Computed values

At the MACE-MPA-0 (machine-learned potential) level, NbWCo6 (P-6m2, No. 187) (+2.4% isotropic strain within the (0001) plane) shows a V/N of 12.3 Å3/atom. At the PBEsol level, GaSb (P4/mmm, No. 123) (P = 3 GPa) shows a N(E) within ~0.2 eV of EF of 0.454 states/eV per atom. According to LDA, PtMoSe4 (P3m1, No. 156) has a formation energy per atom of -0.32 eV atom⁻¹. According to PBEsol, Al2NP (P-4m2, No. 115) (keeping the Ga2NP lattice) has a shear modulus (VRH average) of 60.23 GPa, a Young's modulus (Voigt–Reuss–Hill average) of 151.8 GPa, a second-order elastic constant C11 of 180.5 GPa, a second-order elastic constant C12 of 57.37 GPa, a second-order elastic constant C13 of 81.98 GPa and a second-order elastic constant C33 of 145.3 GPa.